r2SCAN molecular dynamics predicts that one impact of a neutral 25 eV He atom on bare W(100) (incident along the normal, on a line that passes 0.70 Å from W at the top and 1.64 Å from W 1.5 Å below the top, slab at 0 K, depths below the host's highest atom, negative above it) (remark: one trajectory, not a mean) has an increase in potential energy at t = 77.2 fs of 0.58 eV.